Simulation summary

crystal; symmetry; case; functional; result
L12 ScPd3; Pm-3m; no spin; DFT-r2SCAN; ΔHf -0.9 eV per atom
cubic perovskite BaBiO3; -; (100)-oriented surface; r2SCAN+rVV10; surface energy γ 0.8 J m⁻²